compound & space group & functional & remark & ΔH$_{f}$ [eV/atom] \\
\hline
AuAg$_{4}$In & #65 & r2SCAN+D3(BJ)+SOC & doubtful: it includes the strain energy of another functional's geometry & -0.1 \\
K$_{3}$WS$_{4}$ & #217 & r2SCAN-L & doubtful: it includes the strain energy of another functional's geometry & -1.1 \\
HgZn$_{2}$S$_{2}$Se & #160 & vdW-DF3-opt1 & doubtful: it includes the strain energy of another functional's geometry & -0.6 \\
MgZrZn$_{2}$ & #123 & OFR2 & doubtful: it includes the strain energy of another functional's geometry & -0.2 \\
TiSnTaS6 & Cm & rVV10 & - & -1.0 \\
Nb$_{4}$W$_{3}$ & #166 & MACE-MPA-0 (machine-learned potential) & - & 0.0 \\
NaYSSe & #160 & PBEsol & - & -1.8 \\
Rh$_{5}$Cu & #123 & LDA & doubtful: it includes the strain energy of another functional's geometry & 0.1 \\